1. near-interface V_Ga at Al2SiO5/GaN(0001), d = 3.5 Å into GaN from interface 1, the (0001) (Ga-polar) face of GaN against Al2SiO5, 4-fold N coordination, Fermi level at the GaN valence-band maximum, vs. α-Ga: r2SCAN (remark: one site in one model; not checked against measurements) formation energy for a defect charge of 0 7.47 eV, formation energy for a defect charge of -1 8.51 eV, formation energy for a defect charge of -2 9.92 eV, formation energy for a defect charge of -3 11.84 eV
2. gaseous NbO(OH)(OiPr), name: hydroxo(isopropoxo)oxoniobium: ωB97M-V//ωB97X-D3(BJ) (remark: not checked against measurements) adiabatic IE 7.25 eV
3. Si, defect pair of In on a lattice site and S on a lattice site, overall spin moment 0 μB when the defect charge is +1, 1 μB when it is 0: HSE06 (remark: such values missed their lab check) lattice relaxation energy in charge state +1, starting from the relaxed structure of charge state 0 0.05 eV, S_HR in charge state +1, from the geometry of charge state 0 2.7, ħΩ (charge +1, +1/0 configuration coordinate) 18 meV, lattice relaxation energy in charge state 0, starting from the relaxed structure of charge state +1 0.04 eV, S_HR in charge state 0, from the geometry of charge state +1 2.5, ħΩ (charge 0, +1/0 configuration coordinate) 17 meV
4. CuAl2 (I4/mcm), randomly placed Ge atoms on Al sites, 6.2 per 100 lattice sites, or 9% of the Al sites: PBEsol rms displacement u_rms of atoms from their lattice sites 0.04 Å, greatest principal strain in any simulation cell with respect to the perfect crystal of equal volume, uncertain by ≤2 points 0.8 %